r2SCAN+rVV10 run on interstitial F at the coincidence interface of tetragonal MoSi2(110) with two sheets of graphene, one solute atom per 0.71 nm², matched at 4:13 surface cells, rotated by 13.9°, graphene strained by 2.1% and 1.8% (remark: not checked against measurements; an idealized interface, with no sites tried inside the graphene) finished: free-surface segregation energy from an interstitial site in bulk MoSi2 (negative if bound) (solute on the MoSi2 fracture surface) = -6.20 eV
DFT-r2SCAN run on F occupying an interstitial site at the coincidence-site-lattice (CSL) interface of tetragonal MoSi2(110) and WC-structured TaN(0001) with N termination, one solute atom per 0.71 nm², with TaN strained 2.8% and 2.5% to fit a 4:9 surface-cell match at 0.1° rotation (remark: not checked against measurements; an idealized interface, with no sites tried inside the TaN; the fracture surfaces are metastable; the host has moments that may be an artifact) finished: free-surface segregation energy from an interstitial site in bulk MoSi2 (negative if bound) (solute on the MoSi2 fracture surface) = -7.21 eV
DFT-r2SCAN run on interstitial B at the coincidence interface of tetragonal MoSi2(110) with Ru(0001), 1.24 nm² of interface per solute atom, supercell with 7:19 surface cells, rotation angle 4.2°, in-plane strains in Ru of 1.6% and 1.3% (remark: not checked against measurements; an idealized interface, with no sites tried inside the Ru; the conductor would break within itself first) finished: free-surface segregation energy from an interstitial site in bulk MoSi2 (negative if bound) (solute on the MoSi2 fracture surface) = -1.52 eV